According to PBEsol ΔSCF on HSE06 geometries, the mean line of the regular Si atoms inside the 3C-SiC in a stack of SiO2 on 3C-SiC(001) (remark: one small model of the interface) has a core-level Si 2p binding energy (from the valence band maximum of 3C-SiC, calibrated to one measured line) of 99.73 eV.
At the HSE06 ΔSCF level, the mean line of the regular Si atoms inside the Si in a stack of Al2O3/SiO2 (IL)/Si(001) (remark: one small model of the interface) shows a core-level Si 2p binding energy (from the valence band maximum of Si, calibrated to one measured line) of 99.16 eV.
According to HSE06 ΔSCF, the mean line of the regular Si atoms inside the amorphous SiO2 in a stack of all-amorphous HfO2-on-SiO2 stack (remark: one small model of the interface) has a core-level Si 2p binding energy (from the valence band maximum of amorphous HfO2, calibrated to one measured line) of 100.16 eV.
At the PBEsol ΔSCF on HSE06 geometries level, the mean line of the regular Si atoms inside the amorphous SiO2 in a stack of all-amorphous Hf0.5Zr0.5O2-on-SiO2 stack (remark: one small model of the interface) shows a core-level Si 2p binding energy (from the valence band maximum of amorphous Hf0.5Zr0.5O2, calibrated to one measured line) of 100.94 eV.
According to PBEsol ΔSCF on HSE06 geometries, the mean line of the regular Si atoms inside the amorphous SiO2 in a stack of SiO2/Al0.25Ga0.75N (polar faces) (remark: one small model of the interface) has a core-level Si 2p binding energy (from the valence band maximum of Al0.25Ga0.75N, calibrated to one measured line) of 101.19 eV.
At the r²SCAN ΔSCF level, an added Si atom (bonded to 4 O at 1.61 to 1.66 Å; 3.2 Å into the amorphous HfO2 from the electrode's outer plane) at Si on Hf's site (3.2 Å into the amorphous HfO2 from the electrode's outer plane) in a stack of HfO2 (amorphous) contacted on both sides by Ti3AlC(001) (remark: atoms' shifts narrowly missed their lab check; one small model of the interface; the stack's own moments are left out; the oxide's binding energies are probably too high) shows a core-level Si 2p binding energy (from the Fermi level, calibrated to one measured line) of 103.81 eV.
According to r²SCAN ΔSCF on HSE06 geometries, the mean line of the regular Si atoms inside the Si0.75Ge0.25 in a stack of nitrided SiO2 on Si0.75Ge0.25(110) strained to Si (remark: one small model of the interface) has a core-level Si 2p binding energy (from the valence band maximum of Si0.75Ge0.25, calibrated to one measured line) of 99.50 eV.
According to r²SCAN ΔSCF on HSE06 geometries, the mean line of the regular Si atoms inside the amorphous SiO2 in a stack of all-amorphous Al2O3-on-SiO2 stack (remark: one small model of the interface) has a core-level Si 2p binding energy (from the valence band maximum of amorphous Al2O3, calibrated to one measured line) of 101.01 eV.
At the PBEsol ΔSCF on HSE06 geometries level, the mean line of the regular Si atoms inside the amorphous Si3N4 in a stack of Si3N4/Al0.25Ga0.75N (polar faces) (remark: one small model of the interface) shows a core-level Si 2p binding energy (from the valence band maximum of Al0.25Ga0.75N, calibrated to one measured line) of 100.45 eV.
According to PBEsol ΔSCF on HSE06 geometries, the mean line of the regular Si atoms inside the amorphous SiO2 in a stack of SiO2 on Si(001) (model 4) (remark: one small model of the interface; includes this model's interface dipole) has a core-level Si 2p binding energy (from the valence band maximum of Si, calibrated to one measured line) of 103.45 eV.
At the r²SCAN ΔSCF on HSE06 geometries level, the mean line of the regular Si atoms inside the amorphous SiO2 on the channel's upper face in a stack of HfO2/SiO2 on Si(001) (model 2) (remark: one small model of the interface; includes this model's interface dipole) shows a core-level Si 2p binding energy (from the valence band maximum of Si, calibrated to one measured line) of 103.43 eV.